Computed values

At the r²SCAN level, an In atom (neighbours O at 2.07, 2.07, 2.08 and 2.10 Å; nearest metal Zn at 3.09 Å; 2.3 Å from the defect) at an O vacancy with one H 3.2 Å away (charge 0; as H on metal; the missing O was bonded to 3 In and 1 Ga; the metals nearest to the vacant site are In at 1.9 Å, Zn at 2.1 Å, In at 2.3 Å, Ga at 3.0 Å and Ga at 3.5 Å) in low-density a-InGaZnO4 model with ρ = 5.53 g·cm⁻³ (remark: not checked against measurements; a learned potential made the glass; this method's Ga and In couplings were 30 to 70% too small in two measured radicals; the isotropic part lacks core polarization; this form is never the stable one in HSE06) shows an isotropic ¹¹⁵In hyperfine coupling of 489 MHz, a principal ¹¹⁵In hyperfine value (smallest in size) of 481 MHz, a principal ¹¹⁵In hyperfine value (middle in size) of 482 MHz and a principal ¹¹⁵In hyperfine value (largest in size) of 504 MHz.